First-principles data

RuRhCo$_2$Al$_4$ (I4/mmm, tetragonal) by PET-OMat-S (machine-learned potential) → bulk modulus 182 GPa